Computed values

According to HSE06 hybrid DFT, ordered Cd0.5Mg0.25Hg0.25S0.5Te0.5 (Cm, no. 8) (remark: doubtful: it includes the strain energy of another functional's geometry) has an E_mix (ref. CdHgSTe and CdMgSTe, both P3m1) of -12.06 meV atom⁻¹.

According to PBEsol+D3(BJ), Cd6MgHg5S6Te6 (P31m, no. 157) (remark: doubtful: it includes the strain energy of another functional's geometry) has an E_mix (ref. CdHgSTe and CdMgSTe, both P3m1) of 17.65 meV atom⁻¹.